GAM predicts that Cu4ZnHgGe2S2Se6 (Cm) ((001) biaxial strain, ε = +1.5%) has an energy relative to the unstrained cell of 2.660 meV/atom and a mean in-plane stress, positive in tension of 1.319 GPa.

r2SCAN+rVV10 predicts that orthorhombic GeSe ((001) biaxial strain, ε = +1.5%) has an energy relative to the unstrained cell of 1.688 meV/atom and a mean in-plane stress, positive in tension of 0.755 GPa.